DFT results

According to r²SCAN, NdOBr (neodymium oxybromide) (space group No. 67) (+1.5% axial strain in the [100] direction) (remark: doubtful) has a hole mass (harmonic mean over directions) of 4.616 m_e.
At the r²SCAN level, Pb$_2$Mo (space group No. 180) shows a lowest optical phonon at the zone centre (negative if imaginary) of 46.31 cm⁻¹.
According to PBE, In$_3$Ag$_3$Li$_2$ (space group No. 8) (+3% (001) biaxial strain) has a volume of 20 Å³ per atom.
At the r²SCAN level, NbO2 (space group I41/amd) (-0.5% biaxial strain in the (110) plane) shows a lattice constant a of 4.012 Å, a lattice constant c of 8.756 Å, a density of 5.887 g/cm³, a mean distance to the nearest neighbour of 2.006 Å, a shortest distance from Nb to its first shell of neighbours of 2.006 Å and a longest distance from Nb to its first shell of neighbours of 2.145 Å. As measured, unstrained NbO2 (I41/a) has a density of 5.9 g/cm³ (single crystal, 293 K).
According to PBEsol, NiCuRu (space group No. 107) has a density of 10.46 g/cm³, a mean distance to the nearest neighbour of 2.511 Å, a lattice constant a of 2.554 Å and a mean distance from the Cu site to its 12 nearest neighbours of 2.575 Å.
At the PET-OMat-S (machine-learned potential) level, fluorite-type CoSi2 (space group Fm-3m) (at 5 GPa) shows a lowest optical phonon at the zone centre (negative if imaginary) of 331.3 cm⁻¹.
According to MACE-MPA-0 (machine-learned potential), GeYSbS$_4$ (space group No. 119) (remark: without LO-TO splitting) has a highest zone-center phonon frequency of 241 cm⁻¹.
At the LDA level, Mg$_6$S$_3$Te$_2$Se (space group No. 157) (+1% (0001) biaxial strain) shows a volume of 26 Å³ per atom.
According to HSE06@PBE, YTaO$_4$ (yttrium tantalate) (space group No. 115) has a computed band gap of 4.4 eV. When YTaO4 (phase not stated) is measured, the optical gap is 5.2 eV (luminescence excitation spectrum).
At the PBEsol level, Ag$_2$FCl (space group No. 123) shows a lattice constant a of 3.722 Å, a lattice constant c of 5.014 Å, a density of 6.459 g/cm³ and a mean distance to the nearest neighbour of 2.507 Å.
At the PET-OMat-S (machine-learned potential) level, Co$_2$Fe$_2$BC (space group No. 6) shows a shear modulus (Hill average) of 76.42 GPa and a Young's modulus (Hill average) of 205.1 GPa.
According to MACE-MPA-0 (machine-learned potential), AuCu3-type lanthanum tristannide has a lowest optical phonon at the zone centre (negative if imaginary) of 33.80 cm⁻¹.
At the LDA level, Hg$_2$PCl (space group No. 156) shows a volume of 27 Å³ per atom.
At the HSE06@PBE level, GeSn$_2$N$_4$ (space group No. 11) (-1% axial strain in the [001] direction) shows a computed band gap of 1.8 eV.
According to rev-vdW-DF2, PbMgO$_2$ (space group No. 99) (with the lattice vectors of MgSnO$_2$) has a mean electron effective mass of 0.37 electron masses.
According to PET-OMat-S (machine-learned potential), In$_4$SbAs$_2$P (space group No. 111) has a volume of 30 Å³ per atom.